Compound & Space group & Functional & Result \\
\hline
Tl5Br4F & I4/mmm & r²SCAN + spin-orbit coupling & energy separation of the spin-split valence bands 0.00 meV; valence-band spin-splitting strength αv 0.00 eV Å; spin-orbit-induced spin splitting in the conduction band 0.00 meV; k-linear conduction-band spin-splitting coefficient 0.00 eV Å \\
Ra2SrV2O8 & R3m & r²SCAN & calculated min. direct gap (incl. SOC) 4.15 eV \\
tetragonal La2Ni4GeAs3 & P-4m2 & r²SCAN & occupation n_5d per La atom 2.3; occupation n_4f per La atom 0.2; EF-referenced center of mass of the occupied La 4f partial DOS -1.93 eV; occupation n_3d per Ni atom 8.9; EF-referenced center of mass of the occupied Ni 3d partial DOS -1.99 eV; occupation n_4s per Ge atom 1.5 \\
triclinic TlVHCl6 & P1 & r²SCAN+U+rVV10 & mh* at 8° from [1−10] 1.9 m_e; mh* at 11° from [10−1] 2.7 m_e; mh* at 14° from [111] 17 m_e \\